Calculated properties

monoclinic NiMnP2S6 (space group C2) / PBE / magnetic moment 0.30 Bohr magnetons per atom
YSc2N3 (space group P-3m1), -2% uniaxial strain along [0001] / r2SCAN / average volume per atom 12.3 Å³ per atom
cubic Rh3Ge (rhodium germanide) (space group Pm-3m) / LDA / average volume per atom 13.4 Å³ per atom
rhombohedral GeZnSn2O6 (space group R3) / r2SCAN / calculated energy gap 2.29 eV
monoclinic Sr-Pd-Co-Bi compound SrPdCoBi2 (space group P21/m) / PBE / max. atomic spin moment ms 1.490 μB
rhombohedral CaSnSe2 (calcium tin selenide) (space group R-3m), +0.75% biaxial strain in the (11-20) plane / PBE / lattice parameter c 21.26 angstrom / crystallographic density Dx 4.708 g/cm^3 / mean distance to the closest neighbouring atom 3.012 angstrom / minimum first-shell coordination distance d_min of Ca 2.995 angstrom / longest Ca–neighbour distance in the first coordination sphere 3.017 angstrom / εzz (z normal to the (11-20) plane) -0.552 %
gamma-TiH (space group P42/mmc), +1.5% biaxial strain in the (001) plane / PET-OMAD-S (machine-learned potential) (remark: without LO-TO splitting) / top zone-centre optical mode 1441 1/cm
PbZnSe2 (space group R-3m) / SevenNet-0 (machine-learned potential) / elastic tensor component C11 57.91 GPa / elastic tensor component C12 62.17 GPa / elastic tensor component C13 44.40 GPa / elastic tensor component C33 98.11 GPa / elastic tensor component C44 17.63 GPa